Simulation summary

At the PBEsol level, rhombohedral Ti2Zr2CN3 [R-3m, #166] shows a theoretical band gap of 0.00 eV.

At the rev-vdW-DF2 level, HfZrNbSe6 [R3] shows a theoretical band gap of 0.00 eV.

At the HSE06 level, epsilon-Ag3Sn (+2% biaxial strain in the (100) plane) shows a theoretical band gap of 0.00 eV. In the lab, unstrained Ag3Sn (Pmmn) shows a band gap of 0 eV (a metal, no gap).

At the revTPSS level, pseudobrookite-type Al2TiO5 (-1.2% biaxial strain in the (001) plane) shows a theoretical band gap of 3.19 eV.

According to PBEsol, monoclinic LaY5Bi6 [C2/m, #12] (-1.6% uniaxial strain along [100]) has a theoretical band gap of 0.00 eV.

According to LDA, HfTiNbN3 [P3m1] has a theoretical band gap of 0.00 eV.

At the PBEsol level, orthorhombic LiZn2ScO4 [Ama2, #40] shows a theoretical band gap of 2.56 eV.

At the LDA level, rhombohedral Co3Ge2Se2 [R-3m, #166] shows a theoretical band gap of 0.00 eV.

According to HSE06, trigonal Hf3PtS6Se2 [P3m1, #156] has a theoretical band gap of 1.23 eV.

At the optB88-vdW level, orthorhombic NbIrSi [Imma, #74] shows a theoretical band gap of 0.00 eV.

According to LDA, Pt2Ag [I4/mmm] has a theoretical band gap of 0.00 eV.

At the GW (G₀W₀@HSE06) level, monoclinic K2NaAg3C6 [C2/m, #12] shows a theoretical band gap of 4.10 eV.

According to r2SCAN, Cr2GaC MAX phase [P63/mmc] (-1% biaxial strain in the (0001) plane) has a theoretical band gap of 0.00 eV. In the lab, unstrained Cr2GaC (Cr2AlC type, P63/mmc) shows a band gap of 0 eV (a metal, no gap).

At the HSE06 level, Nb2V2C3N [R-3m] shows a theoretical band gap of 0.00 eV.

According to PBEsol, orthorhombic La2BiTe [Pmmn, #59] has a theoretical band gap of 0.00 eV.

According to HSE06+D3, CI4 [I-42m] (+1.6% uniaxial strain along [110]) has a theoretical band gap of 2.14 eV.

At the HSE06+D3 level, α-CO [P213] (-2.4% uniaxial strain along [001]) (remark: doubtful: the cells may differ in a second way, such as a distortion that only some of them made, so their differences needn't come from the stated change) shows a theoretical band gap of 7.98 eV.

According to HSE06, tetragonal Pb2TiO4 [I4/mmm, #139] (at 12 GPa) has a theoretical band gap of 2.23 eV.

According to LDA, ZrMoSe2Te2 [P2/m] has a theoretical band gap of 0.00 eV.

At the HSE06 level, cubic KZnCl3 [Pm-3m, #221] shows a theoretical band gap of 3.03 eV.

According to HSEsol, CmPd3 [Pm-3m] has a theoretical band gap of 0.00 eV.

According to optB88-vdW, AgCu3S2 [R-3m] (on the lattice of NaCu3S2) has a theoretical band gap of 0.00 eV.

At the HSE06 level, rhombohedral Zr2IrRu3 [R-3m, #166] (+1.5% biaxial strain in the (0001) plane) shows a theoretical band gap of 0.00 eV.

According to PBEsol, LaLuO3 [Pnma] (-2.4% biaxial strain in the (100) plane) has a theoretical band gap of 4.07 eV. As measured, unstrained LaLuO3 (perovskite, Pnma) has an optical gap of 5.6 eV.